DFT results

Calculations on Mn5Fe (P-62m) (+2.25% shear strain between [11-20] and [1-100]) with optB88-vdW yield an average DOS within approximately ±0.2 eV of the Fermi level of 1.294 states/eV per atom.

Calculations on hexagonal CSiTa2 (P6_3/mmc) with HSE06 hybrid DFT yield a bulk modulus of 242 GPa.

With TPSS, we obtain for orthorhombic MoSiTa (Ima2) an average DOS within approximately ±0.2 eV of the Fermi level of 0.782 states/eV per atom.

With DFT (PBEsol), we obtain for HfZrGeP (R3m) an average DOS within approximately ±0.2 eV of the Fermi level of 0.745 states/eV per atom, a Fermi velocity averaged over the Fermi surface of 3.372 10⁵ m/s, a Hill-averaged shear modulus G_H of 39.75 GPa, a VRH Young's modulus of 108.3 GPa, an elastic modulus C11 of 147.0 GPa and an elastic modulus C12 of 112.8 GPa.

Calculations on orthorhombic O4RhScZn (Imma) with DFT (PBEsol) yield a volume of 11 A^3/atom.

With DFT-LDA, we obtain for ZnHgIn2F10 (P-1) (remark: doubtful: it includes the strain energy of another functional's geometry) a formation energy of -2.3 eV/atom.

Calculations on monoclinic O3W (P2_1/c) with WC yield a computed E_g^dir of 1.541 eV. In the lab, O3W (monoclinic, P21/c) shows a band gap of 2.8 eV.

Calculations on MoNbS2Se2 (Amm2) with r²SCAN+D3(BJ) yield a cell parameter a of 12.54 Å, a b-axis length of 3.319 Å, a unit-cell parameter c of 5.746 Å, a density of 5.707 g cm⁻³, an avg. NN distance r_NN of 2.497 Å and an average distance d_avg from Mo to the 6 nearest atoms of 2.527 Å.